Calculated properties

Crystal; Space group; System; expt.; Theory; Remark; Result
cubic Ta; Im-3m; -; shear modulus 69.2 GPa (bcc), Young's modulus 186 GPa (wire), C11 267 GPa (bcc, single crystal, 298 K), C12 157 GPa (bcc, single crystal, 300 K, adiabatic), C44 82.6 GPa (cubic, single crystal, 298 K), Poisson's ratio 0.35 (annealed); CHGNet 0.3.0 (machine-learned potential); -; "Voigt–Reuss–Hill shear modulus 26.90 GPa; polycrystalline Young's modulus (Hill) 77.16 GPa; second-order elastic constant C11 225.4 GPa; second-order elastic constant C12 179.6 GPa; second-order elastic constant C44 29.94 GPa; isotropic Poisson ratio (VRH) 0.434"
tetragonal BaSrZr2O6; P4/mmm; -; -; DFT-PBE; -; calculated lowest direct bandgap 3.521 eV
AgFeC2O6; R-3; -3% uniaxial strain along [0001], other dimensions held; -; PET-OMat-S (machine-learned potential); not the ground state; lowest optical-branch frequency at the BZ center (negative for an imaginary mode) 105.8 1/cm
orthorhombic PtAgCuAl; Pmmm; under biaxial strain of +2% in the (001) plane, other dimensions fixed; -; DFT (LDA); -; "density of states within about 0.2 eV of the Fermi energy 0.378 states/eV per atom; ⟨vF⟩ 6.887 10⁵ m/s; energy relative to the unstrained structure 13.41 meV per atom; average of the two in-plane principal stresses (tension taken as positive) 7.487 GPa"
orthorhombic TaTi3Zn2Si2; Cmcm; -; -; DFT-PBEsol; -; "crystallographic density Dx 7.264 g cm⁻³; average nearest-neighbour interatomic distance 2.630 Å; unit-cell edge length a 11.03 Å; b-axis lattice constant 7.749 Å; c 5.473 Å"
tetragonal Ni3CuAl4; P4/mmm; ε_[001] = +3%, uniaxial; -; EAM (force field); -; "energy relative to the unstrained structure -0.743 meV per atom; uniaxial stress σ (positive in tension) -0.801 GPa"
cubic Mo4GaS8; F-43m; -; -; DFT-PBEsol; -; enthalpy of formation -0.88 eV atom⁻¹
tetragonal LiCuIn2Se4; I-4; -; -; DFT-PBE; -; average volume per atom 26.1 A^3/atom
trigonal Si5C3Ge2; P3m1; -; -; SCAN; -; average volume per atom 13.5 A^3/atom
tetragonal ZnSnO2; P4mm; -; -; MACE-MPA-0 (machine-learned potential); doubtful: it includes the strain energy of another functional's geometry; enthalpy of formation -1.25 eV atom⁻¹
hexagonal EuGeSi3O9; P-6c2; -; -; PBE+U; -; average volume per atom 12.9 A^3/atom
orthorhombic FeGeSi; Ima2; without spin polarization; -; DFT-PBE; doubtful; density of states within about 0.4 eV of the Fermi energy 0.807 states/eV per atom